formula; symmetry; case; theory; remark; mean electron effective mass [m_e]
monoclinic Mg2Cd4Se4TeS; Cm, no. 8; on the lattice of Mg2Zn4Se4TeS; M06-SX; doubtful: a control may not isolate what it is meant to, or may not be quite as described; 0.16
AuAlS2; I-42d; -; DFT-PBEsol; -; 0.14
tetragonal AgCdSbS4; I-4, no. 82; -; DFT (LDA); -; 0.18
trigonal TlMgSbBr6; P-31m, no. 162; -; DFT-r2SCAN; -; 0.85